First-principles data

formula  symmetry  system  method  remark  highest zone-center phonon frequency [cm⁻¹]
BaCu2As2  P4/nmm  -  HSE06  without LO-TO splitting  178
CoAuCu  P3m1  -  r²SCAN  without LO-TO splitting  239
SrHfO3 (strontium hafnate)  Cmcm  on the lattice of SrPtO3  HSE06  without LO-TO splitting  845
La6AsPSe4  C2/m  -  PET-OMat-S (machine-learned potential)  without LO-TO splitting  241
FeCo4Pd  P3m1  -  r²SCAN  without LO-TO splitting  292
In3Al4P7  R3m  on the lattice of In3Al4As7  HSE06  without LO-TO splitting  428
BaAuIn3  I4mm  -1% biaxial strain in the (110) plane  r²SCAN  without LO-TO splitting  149
Cr2Se3 (chromium(III) selenide)  R-3c  -  GGA-PBEsol  without LO-TO splitting  275
W3Cr5  P4/mmm  on the lattice of V3Cr5  PET-OMat-S (machine-learned potential)  without LO-TO splitting  366
ordered Cd0.5Zn0.5Ga3  P4/mmm  -  HSE06  without LO-TO splitting  152
Sr2Ca2Pb2P2BiSb  Cm  -  r²SCAN  without LO-TO splitting  244
ZnCd2C3N6  C2/m  +1% biaxial strain in the (010) plane  r²SCAN  without LO-TO splitting  2038
SrZnAsI  R-3m  -  rVV10  without LO-TO splitting  189
PbSi2  P2/m  -  r²SCAN  without LO-TO splitting  446
Li2ZnThTe4  P2/m  -  r²SCAN  without LO-TO splitting  276
LaAuZn2  R3m  -  GGA-PBEsol  without LO-TO splitting  184